| compound | system | theory | remark | density of electronic states g(E) within roughly 0.2 eV on either side of the Fermi level [states/eV per atom] |
|---|---|---|---|---|
| SrMg2Ag | (001) film, about 13 Å thick, with Cd for the outermost Mg | HSE | doubtful | 0.423 |
| LaCa$_4$Se$_5$ | slab model of the (001) surface, ~15 Å thick ({100} of the parent cubic lattice), outermost Ca replaced by Zn | SG4 | - | 0.138 |